Relaxed structures from a DFT study of a Ge dangling bond (backed by three Si) near the interface of SiO2 on relaxed Si0.75Ge0.25(001)

They can include metastable forms and reference structures, such as a clean host or a free molecule. Learned potentials proposed many of the starting structures, and made any amorphous part.

A reaction's end (Ge24H5O73Si112, net moment 1 μB), relaxed in r2SCAN:
214
Lattice="10.9898 0 0 0 10.9898 0 0.0872 0.6446 30.3031" pbc="T T T"
H 2.712 8.324 0.011
O 10.59 5.237 0.132
O 10.909 0.376 0.277
O 5.319 9.148 0.402
O 3.522 10.967 0.36
Ge 6.609 1.277 0.542
Ge 1.707 7.306 0.537
Si 4.669 4.711 0.706
Si 6.553 6.264 0.717
Si 0.955 1.533 0.821
Si 9.859 10.198 0.769
Si 9.472 4.338 0.896
Si 5.771 8.248 1.704
Si 2.743 0.402 1.779
Si 2.861 5.704 1.891
Si 0.096 8.497 1.912
Si 8.192 0.233 2.021
Si 5.572 2.925 1.957
Si 10.819 2.961 2.185
Si 8.184 5.654 2.257
Si 4.205 7.115 3.221
Si 1.533 9.829 3.219
Si 4.134 1.609 3.263
Si 1.434 4.336 3.265
Si 9.672 7.145 3.309
Si 6.937 9.684 3.253
Si 9.52 1.546 3.476
Si 6.907 4.164 3.481
Ge 5.497 0.12 4.593
Si 2.85 8.462 4.63
Ge 0.06 0.137 4.659
Si 2.782 2.964 4.658
Ge 0.04 5.699 4.663
Ge 5.487 5.661 4.684
Si 8.323 8.455 4.708
Si 8.265 2.905 4.878
Ge 6.86 1.487 6.13
Ge 1.424 1.581 6.069
Si 4.115 4.297 6.092
Si 9.671 4.318 6.117
Ge 1.452 7.098 6.054
Ge 6.936 7.052 6.074
Si 4.153 9.791 6.066
Si 9.672 9.784 6.103
Si 2.803 0.172 7.443
Si 5.528 8.442 7.434
Si 0.039 2.945 7.464
Si 5.489 2.926 7.461
Si 2.782 5.678 7.454
Si 8.299 5.669 7.473
Si 0.044 8.432 7.468
Si 8.305 11.138 7.475
Si 4.134 1.563 8.819
Si 9.653 1.566 8.807
Si 1.424 4.294 8.807
Si 6.921 4.271 8.799
Si 4.152 7.069 8.786
Si 9.644 7.063 8.817
Si 1.44 9.788 8.812
Si 6.919 9.776 8.803
Si 8.306 2.93 10.174
Si 2.798 2.95 10.175
Ge 11 5.64 10.182
Ge 5.513 5.659 10.159
Si 2.812 8.427 10.18
Si 8.275 8.435 10.168
Ge 0.043 11.164 10.193
Ge 5.535 11.165 10.185
Si 9.623 9.777 11.547
Ge 1.448 1.599 11.609
Ge 6.945 1.585 11.608
Si 4.142 4.291 11.569
Si 9.636 4.264 11.594
Ge 1.432 7.025 11.575
Ge 6.906 7.061 11.576
Si 4.166 9.779 11.573
Si 8.274 5.648 12.93
Si 10.967 8.391 12.881
Si 2.853 11.174 12.94
Si 0.039 2.963 13.001
Si 5.544 3.004 12.951
Si 2.781 5.605 12.976
Si 5.499 8.417 12.97
Si 8.325 11.15 12.962
Si 1.373 9.777 14.13
Si 4.249 1.592 14.289
Si 9.654 1.588 14.323
Si 4.079 7.04 14.303
Si 9.649 6.976 14.274
Si 6.964 9.736 14.28
Si 1.437 4.266 14.424
Si 6.871 4.401 14.351
Si 8.282 3.014 15.622
Si 2.641 8.414 15.554
Si 8.333 8.368 15.638
Ge 0.073 11.133 15.626
Ge 5.672 11.167 15.649
Si 2.822 2.822 15.74
Ge 0.057 5.719 15.801
Ge 5.464 5.806 15.787
Ge 3.744 10.139 16.698
Si 2.006 0.814 16.836
Si 10.114 9.331 16.836
Si 7.106 1.574 16.996
Si 0.875 7.694 16.958
Si 4.2 4.229 17.075
Si 6.886 7.245 17.137
Ge 9.741 4.133 17.17
H 10.749 3.069 17.623
O 8.351 0.951 17.899
O 7.524 6.116 18.115
H 3.935 9.735 18.149
O 3.271 5.065 18.189
O 6.313 8.391 18.181
Si 5.464 2.616 18.268
O 9.72 9.748 18.39
O 1.835 0.669 18.501
O 1.106 7.589 18.609
O 4.337 1.49 18.68
Si 8.727 5.41 18.926
Si 8.832 10.925 19.058
O 0.86 5.102 19.308
Si 2.893 1.498 19.411
O 2.23 2.951 19.385
Si 2.354 4.527 19.415
O 9.75 6.576 19.439
O 6.081 3.127 19.679
Si 0.362 6.602 19.656
Si 6.455 9.057 19.653
O 7.473 10.304 19.681
O 9.72 0.702 20.191
O 8.07 4.724 20.249
O 5.001 9.583 20.177
Si 6.618 4.2 20.741
O 5.531 5.392 20.837
O 6.986 7.984 20.763
O 3.133 1.054 20.933
O 2.959 4.911 20.854
O 3.791 7.373 20.874
O 0.76 6.918 21.184
Si 4.107 5.881 21.406
Si 4.187 8.853 21.383
Si 10.257 11.292 21.67
O 2.863 9.643 21.838
O 9.938 9.717 21.829
O 0.851 0.472 21.951
Si 2.435 11.189 22.107
O 6.773 3.445 22.151
Si 6.731 8.023 22.369
O 5.258 8.678 22.612
Si 0.441 6.647 22.74
O 9.438 1.124 22.789
O 6.848 6.527 22.945
O 4.045 5.845 23.016
O 10.944 5.153 23.135
O 10.113 7.486 23.108
O 7.829 8.912 23.138
Si 9.438 8.926 23.134
O 2.987 0.593 23.571
O 1.754 7.004 23.626
O 4.987 2.24 23.736
Si 6.355 3.078 23.664
Si 9.059 1.824 24.194
Si 3.099 6.328 24.24
O 7.488 2.12 24.271
O 9.888 3.18 24.323
Si 10.037 4.763 24.425
Si 7.046 5.865 24.409
O 6.225 4.47 24.491
O 8.61 5.51 24.547
O 9.922 9.57 24.499
Si 3.933 1.389 24.615
O 2.759 5.034 25.129
O 3.894 7.398 25.154
O 3.009 2.438 25.419
O 9.418 0.919 25.474
O 6.493 6.932 25.507
O 4.66 11.426 25.716
O 10.826 5.127 25.784
Si 10.099 10.493 25.771
O 0.7 10.649 26.001
Si 3.13 3.86 26.159
Si 5.13 7.516 26.204
O 5.244 9.059 26.683
O 4.571 4.062 26.857
Si 4.518 10.472 27.033
O 9.43 9.815 27.088
O 2.937 10.246 27.3
O 2.114 3.875 27.391
Si 10.554 5.086 27.365
Si 1.457 10.835 27.415
O 4.856 6.6 27.511
O 9.058 5.602 27.71
O 1.36 1.397 27.8
O 10.684 3.558 27.967
Si 5.112 5.07 27.996
O 0.646 6.099 28.038
O 6.676 4.695 28.124
Si 1.173 2.919 28.257
O 8.075 1.789 28.351
H 8.852 2.358 28.411
O 5.091 11.107 28.425
H 8.409 0.904 28.544
Si 10.076 9.5 28.535
O 0.645 9.969 28.518
Si 7.925 5.4 28.844
O 10.077 7.958 28.953
O 4.403 4.914 29.445
Si 0.294 6.941 29.382
O 7.382 6.791 29.516
O 9.253 10.331 29.655
O 1.553 3.023 29.815
O 8.54 4.431 30.014
Si 5.093 11.255 30.064

A reaction's end (Ge24H5O73Si112, net moment 1 μB), relaxed in r2SCAN:
214
Lattice="10.9898 0 0 0 10.9898 0 0.0872 0.6446 30.3031" pbc="T T T"
H 2.705 8.322 0
O 10.631 5.197 0.124
O 10.986 0.345 0.267
O 5.197 9.064 0.391
O 3.35 10.841 0.38
Ge 6.392 1.148 0.49
Ge 1.714 7.307 0.546
Si 4.694 4.737 0.693
Si 6.582 6.283 0.716
Si 0.955 1.549 0.838
Si 9.906 10.206 0.773
Si 9.481 4.351 0.903
H 8.565 1.645 1.139
Si 5.769 8.246 1.704
Si 2.691 0.382 1.83
Si 5.582 2.931 1.923
Si 2.886 5.713 1.89
Si 0.115 8.5 1.928
Si 8.322 0.369 1.997
Si 10.821 2.969 2.206
Si 8.211 5.681 2.26
Si 4.149 1.606 3.245
Si 4.239 7.103 3.238
Si 6.951 9.752 3.202
Si 1.455 4.341 3.257
Si 9.693 7.162 3.321
Si 1.535 9.811 3.268
Si 6.956 4.146 3.456
Si 9.626 1.542 3.582
Ge 5.518 0.139 4.59
Si 2.812 2.974 4.648
Si 2.885 8.452 4.645
Ge 0.123 0.123 4.745
Ge 5.528 5.639 4.678
Ge 0.064 5.707 4.665
Si 8.339 8.504 4.679
Si 8.302 2.911 4.896
Ge 6.884 1.497 6.135
Ge 1.487 1.594 6.098
Si 4.145 4.296 6.093
Si 9.7 4.332 6.127
Ge 1.475 7.098 6.064
Ge 6.966 7.069 6.051
Si 4.186 9.796 6.068
Si 9.683 9.783 6.128
Si 5.556 8.443 7.43
Si 2.85 0.175 7.462
Si 5.512 2.929 7.469
Si 0.07 2.952 7.468
Si 2.806 5.676 7.456
Si 8.325 5.69 7.47
Si 0.062 8.428 7.479
Si 8.321 11.145 7.488
Si 4.168 1.566 8.837
Si 9.678 1.573 8.809
Si 1.449 4.297 8.816
Si 6.944 4.284 8.794
Si 4.176 7.072 8.784
Si 9.667 7.065 8.83
Si 1.462 9.793 8.813
Si 6.939 9.776 8.81
Si 8.327 2.94 10.17
Si 2.819 2.95 10.182
Ge 0.031 5.639 10.19
Ge 5.533 5.663 10.16
Si 2.832 8.428 10.179
Si 8.295 8.439 10.176
Ge 0.064 11.168 10.195
Ge 5.561 11.163 10.197
Ge 1.465 1.602 11.615
Ge 6.969 1.591 11.608
Si 4.16 4.296 11.572
Si 9.652 4.267 11.598
Ge 1.45 7.029 11.577
Ge 6.923 7.065 11.581
Si 4.182 9.78 11.576
Si 9.643 9.782 11.551
Si 5.56 3.005 12.949
Si 8.289 5.651 12.933
Si 10.982 8.392 12.884
Si 2.866 11.171 12.943
Si 0.051 2.964 13.004
Si 2.794 5.607 12.977
Si 5.512 8.418 12.973
Si 8.344 11.154 12.965
Si 1.384 9.776 14.136
Si 4.263 1.592 14.285
Si 9.667 1.59 14.328
Si 6.884 4.402 14.35
Si 4.087 7.044 14.303
Si 9.663 6.979 14.279
Si 6.979 9.74 14.28
Si 1.446 4.27 14.424
Si 8.29 3.014 15.623
Si 2.649 8.412 15.562
Si 8.342 8.37 15.642
Ge 0.081 11.132 15.63
Ge 5.684 11.169 15.648
Si 2.828 2.817 15.73
Ge 0.067 5.721 15.809
Ge 5.469 5.805 15.779
Ge 3.756 10.141 16.695
Si 2.015 0.811 16.832
Si 10.119 9.335 16.846
Si 7.109 1.579 16.997
Si 0.882 7.697 16.971
Si 4.196 4.23 17.058
Si 6.884 7.245 17.13
Ge 9.745 4.133 17.172
H 10.75 3.067 17.627
O 8.35 0.962 17.91
O 7.517 6.111 18.105
H 3.946 9.744 18.147
O 3.256 5.066 18.163
O 6.304 8.386 18.175
Si 5.458 2.623 18.255
O 9.721 9.759 18.398
O 1.842 0.659 18.497
O 1.108 7.591 18.624
O 4.339 1.495 18.684
Si 8.721 5.412 18.92
Si 8.822 10.928 19.066
O 0.846 5.099 19.288
Si 2.891 1.501 19.406
O 2.219 2.949 19.358
Si 2.342 4.525 19.389
O 9.741 6.584 19.422
Si 6.443 9.053 19.647
O 6.074 3.158 19.655
Si 0.351 6.596 19.655
O 7.459 10.302 19.672
O 9.693 0.697 20.216
O 8.061 4.742 20.25
O 4.99 9.579 20.17
Si 6.6 4.227 20.725
O 2.95 4.905 20.826
O 5.515 5.422 20.82
O 6.978 7.984 20.757
O 3.121 1.067 20.933
O 3.753 7.38 20.86
O 0.727 6.879 21.194
Si 4.082 5.889 21.386
Si 4.168 8.853 21.374
Si 10.24 11.293 21.693
O 2.849 9.653 21.829
O 0.835 0.486 21.943
O 9.94 9.718 21.867
O 6.731 3.462 22.13
Si 2.417 11.197 22.1
Si 6.718 8.02 22.363
O 5.239 8.663 22.601
Si 0.389 6.607 22.747
O 9.428 1.129 22.817
O 6.854 6.525 22.939
O 4.008 5.84 22.994
O 10.883 5.113 23.14
O 10.065 7.458 23.103
O 7.805 8.922 23.134
Si 9.416 8.912 23.155
O 2.955 0.594 23.571
Si 6.306 3.1 23.639
O 1.702 6.961 23.633
O 4.951 2.241 23.714
Si 9.01 1.814 24.219
Si 3.068 6.314 24.227
O 7.45 2.164 24.251
O 9.884 3.136 24.419
Si 7.019 5.858 24.405
O 6.158 4.487 24.467
Si 10.01 4.73 24.459
O 9.893 9.522 24.54
Si 3.905 1.395 24.605
O 8.569 5.455 24.57
O 2.77 5.026 25.138
O 3.862 7.406 25.113
O 2.995 2.439 25.427
O 9.233 0.855 25.49
O 6.463 6.934 25.492
O 4.641 11.429 25.702
O 10.821 5.147 25.787
Si 10 10.474 25.802
O 0.586 10.749 26.012
Si 3.143 3.857 26.173
Si 5.089 7.51 26.172
O 5.198 9.053 26.649
O 4.596 4.041 26.854
Si 4.433 10.442 26.982
O 9.371 9.769 27.119
O 2.85 10.215 27.194
O 2.155 3.886 27.424
Si 10.578 5.101 27.377
Si 1.397 10.861 27.401
O 4.794 6.598 27.474
O 9.091 5.632 27.731
O 1.41 1.412 27.832
O 10.723 3.584 27.975
Si 5.121 5.086 27.973
O 0.671 6.131 28.03
O 6.696 4.778 28.059
Si 1.194 2.936 28.282
O 4.961 11.057 28.411
O 0.607 9.98 28.503
H 6.975 1.622 28.559
Si 10.041 9.496 28.565
Si 7.936 5.434 28.839
O 10.079 7.954 28.997
O 7.33 2.178 29.262
O 4.441 4.926 29.436
Si 0.305 6.939 29.392
O 7.38 6.831 29.505
O 9.25 10.312 29.709
O 1.577 3.038 29.843
O 8.507 4.497 30.047
Si 4.897 11.142 30.052

A reaction's end (Ge24H5O73Si112, net moment 1 μB), relaxed in r2SCAN:
214
Lattice="10.9898 0 0 0 10.9898 0 0.0872 0.6446 30.3031" pbc="T T T"
H 2.735 8.348 0.041
O 10.648 5.24 0.127
O 10.903 0.373 0.31
O 3.483 10.955 0.378
O 5.241 9.108 0.456
Ge 6.609 1.146 0.55
Ge 1.734 7.323 0.554
Si 4.702 4.723 0.701
Si 6.576 6.29 0.734
Si 0.947 1.536 0.83
Si 9.863 10.187 0.797
Si 9.505 4.382 0.892
Si 5.759 8.234 1.749
Si 2.731 0.407 1.804
Si 5.62 2.925 1.915
Si 2.883 5.702 1.893
Si 0.121 8.502 1.933
Si 8.217 0.192 2.089
Si 10.816 2.97 2.187
Si 8.212 5.677 2.264
Si 4.169 1.614 3.248
Si 1.547 9.829 3.246
Si 1.449 4.334 3.263
Si 4.212 7.098 3.253
Si 9.699 7.154 3.329
Si 6.94 9.659 3.296
Si 9.538 1.551 3.499
Si 6.939 4.162 3.468
Ge 5.507 0.12 4.61
Si 2.813 2.966 4.65
Ge 0.079 0.142 4.679
Ge 5.514 5.646 4.691
Ge 0.062 5.696 4.673
Si 8.342 8.445 4.737
Si 2.864 8.46 4.651
Si 8.281 2.911 4.89
Ge 6.874 1.491 6.139
Ge 1.456 1.583 6.072
Si 4.135 4.294 6.1
Si 9.69 4.319 6.129
Ge 6.954 7.04 6.091
Ge 1.465 7.097 6.07
Si 4.167 9.789 6.084
Si 9.687 9.789 6.12
Si 5.546 8.438 7.445
Si 2.82 0.171 7.457
Si 0.064 2.944 7.468
Si 5.503 2.923 7.473
Si 2.799 5.676 7.463
Si 8.317 5.664 7.49
Si 0.057 8.433 7.482
Si 8.318 11.142 7.488
Si 4.149 1.562 8.832
Si 9.672 1.568 8.813
Si 1.441 4.294 8.816
Si 6.935 4.268 8.81
Si 4.168 7.068 8.796
Si 9.658 7.064 8.83
Si 1.453 9.788 8.824
Si 6.934 9.775 8.814
Si 2.811 2.949 10.185
Si 8.323 2.929 10.182
Ge 11.015 5.639 10.191
Ge 5.527 5.657 10.169
Si 2.826 8.426 10.189
Si 8.288 8.435 10.18
Ge 0.056 11.164 10.203
Ge 5.549 11.162 10.195
Ge 1.46 1.6 11.619
Ge 6.96 1.583 11.615
Si 4.154 4.291 11.578
Si 9.649 4.265 11.602
Ge 1.444 7.025 11.584
Ge 6.918 7.061 11.586
Si 4.178 9.779 11.582
Si 9.636 9.777 11.557
Si 8.286 5.648 12.938
Si 10.979 8.391 12.89
Si 2.865 11.172 12.948
Si 0.049 2.963 13.009
Si 5.556 3.002 12.957
Si 2.791 5.604 12.984
Si 5.51 8.417 12.978
Si 8.338 11.149 12.971
Si 1.383 9.777 14.139
Si 4.26 1.591 14.295
Si 9.665 1.588 14.332
Si 4.087 7.041 14.308
Si 9.66 6.977 14.284
Si 6.975 9.737 14.288
Si 1.445 4.266 14.431
Si 6.882 4.401 14.357
Si 8.291 3.013 15.628
Si 2.65 8.413 15.562
Si 8.343 8.369 15.647
Ge 0.082 11.133 15.635
Si 2.829 2.819 15.742
Ge 5.683 11.167 15.658
Ge 0.066 5.718 15.811
Ge 5.47 5.806 15.787
Ge 3.754 10.138 16.704
Si 2.016 0.812 16.843
Si 10.122 9.334 16.849
Si 7.114 1.577 17.003
Si 0.883 7.695 16.967
Si 4.201 4.231 17.071
Si 6.889 7.246 17.137
Ge 9.747 4.132 17.178
H 10.753 3.067 17.632
O 8.356 0.957 17.913
O 7.522 6.112 18.112
O 3.267 5.067 18.181
O 6.313 8.391 18.179
H 3.943 9.736 18.155
Si 5.467 2.624 18.265
O 9.729 9.757 18.401
O 1.847 0.665 18.508
O 1.112 7.59 18.618
O 4.345 1.495 18.681
Si 8.726 5.412 18.928
Si 8.834 10.928 19.071
O 0.856 5.101 19.302
Si 2.902 1.502 19.415
O 2.232 2.952 19.377
Si 2.352 4.528 19.407
O 9.749 6.582 19.43
O 6.079 3.15 19.67
Si 0.359 6.601 19.657
Si 6.453 9.055 19.652
O 7.474 10.3 19.683
O 9.711 0.704 20.212
O 5.001 9.583 20.174
O 8.067 4.739 20.255
Si 6.608 4.221 20.737
O 2.956 4.913 20.845
O 5.523 5.416 20.828
O 6.982 7.978 20.759
O 3.149 1.067 20.939
O 3.769 7.382 20.869
O 0.744 6.907 21.189
Si 4.095 5.892 21.399
Si 4.182 8.858 21.381
Si 10.264 11.306 21.689
O 2.865 9.657 21.84
O 0.861 0.491 21.938
O 9.953 9.733 21.866
O 6.746 3.464 22.144
Si 2.442 11.204 22.109
Si 6.727 8.021 22.365
O 5.252 8.67 22.607
Si 0.415 6.635 22.744
O 9.469 1.151 22.814
O 6.853 6.528 22.948
O 4.03 5.849 23.008
O 10.908 5.141 23.133
O 10.094 7.484 23.111
O 7.818 8.923 23.126
Si 9.427 8.928 23.153
O 2.978 0.605 23.579
O 1.73 6.985 23.628
O 4.983 2.239 23.739
Si 6.34 3.092 23.658
Si 9.058 1.833 24.22
O 7.49 2.147 24.245
Si 3.086 6.33 24.236
O 9.9 3.177 24.403
Si 10.028 4.767 24.448
Si 7.033 5.869 24.416
O 6.201 4.48 24.488
O 9.881 9.547 24.539
Si 3.926 1.4 24.624
O 8.592 5.498 24.57
O 2.773 5.044 25.144
O 3.876 7.419 25.13
O 3.012 2.455 25.429
O 9.346 0.901 25.496
O 6.471 6.94 25.506
O 4.643 11.434 25.728
O 10.84 5.183 25.778
Si 10.044 10.484 25.805
O 0.646 10.667 26.014
Si 3.148 3.872 26.175
Si 5.102 7.53 26.189
O 5.213 9.069 26.674
O 4.598 4.071 26.86
H 6.846 2.07 26.971
Si 4.479 10.472 27.034
O 9.393 9.8 27.122
O 2.893 10.261 27.286
O 2.148 3.893 27.419
Si 10.586 5.146 27.363
Si 1.417 10.863 27.419
O 4.811 6.62 27.496
O 9.097 5.695 27.709
O 1.342 1.431 27.784
O 10.703 3.628 27.971
Si 5.126 5.103 27.983
O 0.689 6.154 28.029
O 6.708 4.807 28.088
Si 1.169 2.949 28.261
O 5.041 11.07 28.449
O 0.612 10.016 28.54
Si 10.046 9.521 28.572
Si 7.949 5.508 28.823
O 10.099 7.973 28.985
O 7.506 2.096 29.292
H 8.156 2.806 29.374
O 4.441 4.927 29.442
Si 0.331 6.972 29.386
O 7.398 6.878 29.526
O 9.231 10.297 29.725
O 1.547 3.018 29.823
O 8.549 4.522 30
Si 5.036 11.197 30.081

A reaction's end (Ge24H5O73Si112, net moment 1 μB), relaxed in r2SCAN:
214
Lattice="10.9898 0 0 0 10.9898 0 0.0872 0.6446 30.3031" pbc="T T T"
H 2.713 8.333 0.018
O 10.596 5.241 0.128
O 10.918 0.369 0.284
O 5.325 9.149 0.401
O 3.531 10.972 0.37
Ge 1.708 7.315 0.545
Ge 6.618 1.27 0.551
Si 4.681 4.716 0.71
Si 6.568 6.266 0.72
Si 0.955 1.529 0.83
Si 9.864 10.195 0.782
Si 9.485 4.342 0.901
Si 5.783 8.252 1.704
Si 2.749 0.405 1.788
Si 2.869 5.71 1.892
Si 0.108 8.507 1.932
Si 8.206 0.239 2.031
Si 5.583 2.928 1.958
Si 10.828 2.964 2.194
Si 8.197 5.659 2.263
Si 4.216 7.119 3.224
Si 1.548 9.832 3.233
Si 4.143 1.614 3.268
Si 1.445 4.34 3.269
Si 9.684 7.149 3.319
Si 6.945 9.689 3.257
Si 9.528 1.553 3.487
Si 6.919 4.167 3.485
Ge 5.506 0.123 4.599
Si 2.865 8.465 4.639
Ge 0.07 0.142 4.667
Si 2.793 2.97 4.664
Ge 0.05 5.701 4.67
Ge 5.497 5.664 4.687
Si 8.332 8.46 4.714
Si 8.274 2.911 4.888
Ge 6.868 1.492 6.136
Ge 1.434 1.587 6.075
Si 4.125 4.303 6.099
Si 9.681 4.323 6.126
Ge 1.462 7.102 6.06
Ge 6.944 7.056 6.079
Si 4.164 9.795 6.076
Si 9.68 9.789 6.11
Si 2.812 0.177 7.449
Si 5.538 8.446 7.442
Si 0.049 2.949 7.471
Si 5.497 2.93 7.467
Si 2.791 5.683 7.461
Si 8.307 5.675 7.48
Si 0.052 8.437 7.474
Si 8.313 11.143 7.482
Si 4.141 1.568 8.826
Si 9.661 1.571 8.814
Si 1.433 4.299 8.815
Si 6.929 4.276 8.805
Si 4.161 7.074 8.793
Si 9.652 7.069 8.824
Si 1.448 9.793 8.818
Si 6.929 9.781 8.811
Si 8.314 2.936 10.18
Si 2.805 2.955 10.182
Ge 11.007 5.645 10.188
Ge 5.52 5.663 10.165
Si 2.82 8.432 10.187
Si 8.283 8.44 10.176
Ge 0.051 11.169 10.2
Ge 5.543 11.169 10.191
Ge 1.455 1.604 11.616
Ge 6.952 1.59 11.614
Si 4.149 4.296 11.576
Si 9.643 4.269 11.601
Ge 1.439 7.031 11.582
Ge 6.913 7.066 11.583
Si 4.173 9.784 11.58
Si 9.631 9.782 11.555
Si 8.281 5.653 12.937
Si 10.974 8.396 12.889
Si 2.86 11.178 12.947
Si 0.045 2.968 13.007
Si 5.55 3.009 12.957
Si 2.787 5.61 12.982
Si 5.506 8.422 12.976
Si 8.332 11.155 12.969
Si 1.379 9.782 14.138
Si 4.255 1.597 14.295
Si 9.66 1.593 14.33
Si 4.084 7.046 14.309
Si 9.656 6.982 14.282
Si 6.971 9.741 14.287
Si 1.442 4.272 14.43
Si 6.877 4.407 14.357
Si 8.287 3.019 15.628
Si 2.646 8.419 15.562
Si 8.339 8.373 15.647
Ge 0.079 11.139 15.633
Si 2.826 2.826 15.744
Ge 5.679 11.172 15.656
Ge 0.064 5.725 15.809
Ge 5.468 5.812 15.791
Ge 3.75 10.144 16.705
Si 2.011 0.819 16.841
Si 10.119 9.338 16.845
Si 7.11 1.581 17.002
Si 0.881 7.7 16.968
Si 4.2 4.235 17.077
Si 6.889 7.25 17.143
Ge 9.746 4.139 17.176
H 10.753 3.075 17.632
O 8.355 0.963 17.911
O 7.524 6.12 18.122
O 3.269 5.069 18.192
O 6.316 8.396 18.188
H 3.94 9.742 18.156
Si 5.465 2.624 18.269
O 9.726 9.76 18.399
O 1.839 0.674 18.507
O 1.11 7.596 18.62
O 4.34 1.499 18.689
Si 8.73 5.415 18.93
Si 8.835 10.934 19.066
O 0.86 5.109 19.318
Si 2.895 1.505 19.417
O 2.228 2.957 19.392
Si 2.354 4.532 19.419
O 9.75 6.584 19.443
O 6.083 3.14 19.679
Si 0.362 6.61 19.664
Si 6.458 9.063 19.659
O 7.476 10.311 19.687
O 9.717 0.708 20.206
O 5.006 9.589 20.184
O 8.075 4.732 20.256
Si 6.62 4.211 20.742
O 5.535 5.404 20.842
O 6.992 7.993 20.77
O 3.133 1.06 20.94
O 2.963 4.917 20.857
O 3.79 7.381 20.876
O 0.75 6.925 21.195
Si 4.108 5.89 21.407
Si 4.19 8.859 21.388
Si 10.259 11.293 21.681
O 2.866 9.649 21.844
O 9.943 9.718 21.842
O 0.852 0.477 21.959
Si 2.437 11.194 22.112
O 6.769 3.451 22.15
Si 6.736 8.029 22.376
O 5.26 8.68 22.618
O 9.442 1.123 22.808
Si 0.433 6.645 22.751
O 6.862 6.533 22.949
O 4.045 5.854 23.017
O 10.93 5.149 23.133
O 10.112 7.489 23.134
O 7.83 8.921 23.148
Si 9.439 8.931 23.149
O 2.984 0.596 23.578
O 1.749 6.994 23.636
O 4.993 2.232 23.74
Si 6.345 3.093 23.662
Si 9.058 1.832 24.204
Si 3.101 6.329 24.245
O 7.494 2.16 24.283
O 9.918 3.165 24.362
Si 10.04 4.757 24.435
Si 7.043 5.867 24.413
O 6.199 4.484 24.485
O 9.923 9.59 24.508
Si 3.933 1.39 24.622
O 8.599 5.478 24.555
O 2.772 5.034 25.136
O 3.895 7.402 25.156
O 3.016 2.445 25.424
O 9.347 0.912 25.5
O 6.495 6.937 25.509
O 4.657 11.425 25.724
O 10.835 5.15 25.781
Si 10.075 10.497 25.795
O 0.67 10.699 26.017
Si 3.148 3.864 26.168
Si 5.13 7.517 26.208
O 5.238 9.06 26.689
O 4.594 4.059 26.856
Si 4.499 10.466 27.037
O 9.409 9.81 27.101
H 8.252 1.512 27.342
O 2.916 10.232 27.287
O 2.147 3.887 27.411
Si 10.576 5.096 27.366
Si 1.446 10.847 27.428
O 4.858 6.598 27.511
O 9.076 5.592 27.717
O 1.41 1.41 27.817
O 10.715 3.56 27.948
Si 5.126 5.07 28
O 0.673 6.095 28.044
O 6.69 4.7 28.122
O 8.322 1.841 28.243
H 9.068 2.453 28.219
Si 1.202 2.928 28.27
O 5.07 11.111 28.425
O 0.622 9.995 28.526
Si 10.054 9.507 28.554
Si 7.942 5.392 28.851
O 10.094 7.948 28.918
O 4.418 4.912 29.449
Si 0.304 6.947 29.381
O 7.399 6.785 29.52
O 9.245 10.26 29.721
O 1.552 3.035 29.832
O 8.551 4.426 30.025
Si 5.096 11.255 30.065
